First-principles data

According to r²SCAN+rVV10, Ca-Nb co-doped wurtzite GaN with 25% Ca and 12.5% Nb on the cation sites (stress-free, Ga30Ca12Nb6N48 SQS supercell, one configuration) has a mean Bader net atomic charge on gallium of 1.62 e, a mean Bader net atomic charge on niobium of 2.33 e, a mean Bader net atomic charge on calcium of 1.45 e and a mean Bader net atomic charge on nitrogen of -1.66 e.

At the r²SCAN+rVV10 level, zinc and molybdenum co-doped zinc blende GaN, 25 at.% Zn and 8.33 at.% Mo on the cation sublattice (stress-free, Ga32Zn12Mo4N48 SQS supercell, one configuration) shows a mean Bader net atomic charge on gallium of 1.65 e, a mean Bader net atomic charge on zinc of 1.11 e, a mean Bader net atomic charge on molybdenum of 2.25 e and a mean Bader net atomic charge on nitrogen of -1.56 e.